Computed values

| Compound | Space group | Method | Conduction-band effective mass [m0] |
|---|---|---|---|
| Li4ZnCd3As4 | P-43m | PBE+D3(BJ)+U | 0.04 |